With r2SCAN on HSE06 geometries, we obtain for interstitial vanadium (V, which isn't a vacancy) in diamond cubic Si (space group Fd-3m) (charge +2, spin 3/2, about Td symmetry, nucleus: V with 10 Si at 2.47 to 2.76 Å, part of the defect and with the most spin) (remark: not checked against measurements) a quadrupole coupling constant e²qQ/h for ⁵¹V of 0.00 MHz.
Calculations on substitutional vanadium on the gallium site in IGZO (space group P2/m, No. 10) (Ga and Zn ordered in rows, charge +1, spin 1/2, about Cs symmetry, nucleus: V with 5 O at 1.71 to 2.12 Å, part of the defect and with the most spin) with DD-PBE0 on HSE06 geometries (remark: not checked against measurements) yield a quadrupole coupling constant e²qQ/h for ⁵¹V of -8.30 MHz.